the solute Zn(OH)(H₂O)₂-OIn(OH)₂(H₂O) in liquid H2O (before any attack on the bond shown by the dash, its lowest tautomer has a proton moved) was studied in ωB97M-V/SMD//B3LYP-D4, where its Zn-O Wiberg bond order (bond to the leaving group) equals 0.16, its intrinsic atomic orbital charge on the central Zn equals 1.56 e, its intrinsic atomic orbital charge on the leaving O equals -1.03 e, its HOMO energy equals -10.295 eV and its LUMO energy (may be a diffuse state) equals 0.027 eV.

the second transition state in the aqueous cleavage of the Zn-O bond of Zn(OH)(H2O)2-OZn(OH)(H2O)2 (a cluster model of an oxide of In, Ga, Zn or Sn, such as IGZO or ITO) by HF (3 further explicit waters, etchant at 1 mol/L, a path on which the metal first binds the new group; at this point: Zn-O breaks) was studied in ωB97M-V/SMD//B3LYP-D4, where its Zn-O Wiberg bond order (bond to the leaving group) equals 0.05, its intrinsic atomic orbital charge on the central Zn equals 1.57 e and its intrinsic atomic orbital charge on the leaving O equals -1.05 e.

the first transition state in the aqueous cleavage of the Zn-O bond of Zn(OH)(H2O)2-OGa(OH)2(H2O) (a cluster model of an oxide of In, Ga, Zn or Sn, such as IGZO or ITO) by HF2⁻ (3 further explicit waters, etchant at 1 mol/L, a path on which the metal first binds the new group; at this point: Zn-F forms) was studied in ωB97M-V/SMD//B3LYP-D4, where its Zn-O Wiberg bond order (bond to the leaving group) equals 0.17, its intrinsic atomic orbital charge on the central Zn equals 1.57 e, its intrinsic atomic orbital charge on the leaving O equals -0.98 e and its Zn-F Wiberg bond order (forming bond) equals 0.04.

Within ωB97M-V/SMD//B3LYP-D4, the intermediate in the aqueous cleavage of the Zn-O bond of Zn(OH)(H2O)2-OZn(OH)(H2O)2 (a cluster model of an oxide of In, Ga, Zn or Sn, such as IGZO or ITO) by acetic acid (3 further explicit waters, etchant at 1 mol/L, a path on which the metal first binds the new group; at this point: with the bond whole and a new group other than water on the metal) is found to have a Zn-O Wiberg bond order (bond to the leaving group) of 0.19, an intrinsic atomic orbital charge on the central Zn of 1.55 e and an intrinsic atomic orbital charge on the leaving O of -1.19 e.

Within ωB97M-V/SMD//B3LYP-D4, the first transition state in the aqueous cleavage of the Zn-O bond of Zn(OH)(H2O)2-OGa(OH)2(H2O) (a cluster model of an oxide of In, Ga, Zn or Sn, such as IGZO or ITO) by HF with H3O⁺ (3 further explicit waters, etchant at 1 mol/L, its parts already together, a path on which the metal first binds the new group; at this point: Zn-F forms) is found to have a Zn-O Wiberg bond order (bond to the leaving group) of 0.17, an intrinsic atomic orbital charge on the central Zn of 1.58 e, an intrinsic atomic orbital charge on the leaving O of -0.97 e and a Zn-F Wiberg bond order (forming bond) of 0.04.

Within ωB97M-V/SMD//B3LYP-D4, the second transition state in the aqueous cleavage of the Zn-O bond of Zn(OH)(H2O)2-OIn(OH)2(H2O) (a cluster model of an oxide of In, Ga, Zn or Sn, such as IGZO or ITO) by oxalic acid (3 further explicit waters, etchant at 1 mol/L, a path on which the metal first binds the new group; at this point: Zn-O forms) (remark: the vibrations don't confirm a saddle) is found to have a Zn-O Wiberg bond order (bond to the leaving group) of 0.18, an intrinsic atomic orbital charge on the central Zn of 1.57 e and an intrinsic atomic orbital charge on the leaving O of -1.01 e.

the first transition state in the aqueous cleavage of the Zn-O bond of Zn(OH)(H2O)2-OZn(OH)(H2O)2 (a cluster model of an oxide of In, Ga, Zn or Sn, such as IGZO or ITO) by HF2⁻ with NH4⁺ (3 further explicit waters, etchant at 1 mol/L, its parts already together, a path on which the metal first binds the new group; at this point: Zn-F forms) was studied in ωB97M-V/SMD//B3LYP-D4, where its Zn-O Wiberg bond order (bond to the leaving group) equals 0.19, its intrinsic atomic orbital charge on the central Zn equals 1.55 e, its intrinsic atomic orbital charge on the leaving O equals -1.12 e and its Zn-F Wiberg bond order (forming bond) equals 0.05.

the second intermediate in the aqueous cleavage of the Zn-O bond of Zn(OH)(H2O)2-OGa(OH)2(H2O) (a cluster model of an oxide of In, Ga, Zn or Sn, such as IGZO or ITO) by HF2⁻ (3 further explicit waters, etchant at 1 mol/L, a path on which the metal first binds the new group; at this point: with the bond whole and a new group other than water on the metal) was studied in ωB97M-V/SMD//B3LYP-D4, where its Zn-O Wiberg bond order (bond to the leaving group) equals 0.16, its intrinsic atomic orbital charge on the central Zn equals 1.59 e and its intrinsic atomic orbital charge on the leaving O equals -0.98 e.

Within ωB97M-V/SMD//B3LYP-D4, the second intermediate in the aqueous cleavage of the Zn-O bond of Zn(OH)(H2O)2-OSn(OH)3 (a cluster model of an oxide of In, Ga, Zn or Sn, such as IGZO or ITO) by HF with H3O⁺ (3 further explicit waters, etchant at 1 mol/L, its parts already together, a path on which the metal first binds the new group; at this point: with the bond whole and a new group other than water on the metal) is found to have a Zn-O Wiberg bond order (bond to the leaving group) of 0.07, an intrinsic atomic orbital charge on the central Zn of 1.58 e, an intrinsic atomic orbital charge on the leaving O of -0.76 e and a Zn-F Wiberg bond order (new bond) of 0.16.

Within ωB97M-V/SMD//B3LYP-D4, the second intermediate in the aqueous cleavage of the Zn-O bond of Zn(OH)(H2O)2-OZn(OH)(H2O)2 (a cluster model of an oxide of In, Ga, Zn or Sn, such as IGZO or ITO) by oxalic acid (3 further explicit waters, etchant at 1 mol/L, a path on which the metal first binds the new group; at this point: with the bond whole and a new group other than water on the metal) is found to have a Zn-O Wiberg bond order (bond to the leaving group) of 0.15, an intrinsic atomic orbital charge on the central Zn of 1.55 e and an intrinsic atomic orbital charge on the leaving O of -1.08 e.

Within ωB97M-V/SMD//B3LYP-D4, the first transition state in the aqueous cleavage of the Zn-O bond of Zn(OH)(H2O)2-OZn(OH)(H2O)2 (a cluster model of an oxide of In, Ga, Zn or Sn, such as IGZO or ITO) by H2PO4⁻ (3 further explicit waters, etchant at 1 mol/L, a path on which the metal first binds the new group; at this point: Zn-O forms) is found to have a Zn-O Wiberg bond order (bond to the leaving group) of 0.19, an intrinsic atomic orbital charge on the central Zn of 1.56 e and an intrinsic atomic orbital charge on the leaving O of -1.09 e.

Within ωB97M-V/SMD//B3LYP-D4, the first transition state in the aqueous cleavage of the Zn-O bond of Zn(OH)(H2O)2-OIn(OH)2(H2O) (a cluster model of an oxide of In, Ga, Zn or Sn, such as IGZO or ITO) by HCl (3 further explicit waters, etchant at 1 mol/L, its parts already together, a path on which the metal first binds the new group; at this point: Zn-Cl forms) is found to have a Zn-O Wiberg bond order (bond to the leaving group) of 0.17, an intrinsic atomic orbital charge on the central Zn of 1.56 e, an intrinsic atomic orbital charge on the leaving O of -1.02 e and a Zn-Cl Wiberg bond order (forming bond) of 0.05.